According to HSE06, LaNiP (space group #194) (relaxed using the r2SCAN functional) has a product ρλ of resistivity and mean free path (constant mean free path, along a) of 29.3 ×10⁻¹⁶ Ω m², a product ρλ of resistivity and mean free path (constant mean free path, along c) of 64.5 ×10⁻¹⁶ Ω m² and a product ρλ of resistivity and mean free path (constant mean free path, from the conductivity's mean over directions) of 35.8 ×10⁻¹⁶ Ω m².

According to LAK, CaPd2Al3 (space group P6/mmm) (r2SCAN structure) has a product ρλ of resistivity and mean free path (constant mean free path, along a) of 22.0 ×10⁻¹⁶ Ω m², a product ρλ of resistivity and mean free path (constant mean free path, along c) of 13.1 ×10⁻¹⁶ Ω m² and a product ρλ of resistivity and mean free path (constant mean free path, from the conductivity's mean over directions) of 17.9 ×10⁻¹⁶ Ω m².

At the r2SCAN + spin-orbit coupling level, niobium monosulfide (space group #187) (remark: not checked against measurements) shows a product ρλ of resistivity and mean free path (constant mean free path, along a) of 9.75 ×10⁻¹⁶ Ω m², a product ρλ of resistivity and mean free path (constant mean free path, along c) of 6.32 ×10⁻¹⁶ Ω m² and a product ρλ of resistivity and mean free path (constant mean free path, averaged over directions) of 8.26 ×10⁻¹⁶ Ω m².

According to LAK, InNbS₂ (space group #187) (relaxed using the r2SCAN functional) has a product ρλ of resistivity and mean free path (constant mean free path, along a) of 21.2 ×10⁻¹⁶ Ω m², a product ρλ of resistivity and mean free path (constant mean free path, along c) of 41.5 ×10⁻¹⁶ Ω m² and a product ρλ of resistivity and mean free path (constant mean free path, from the conductivity's mean over directions) of 25.4 ×10⁻¹⁶ Ω m².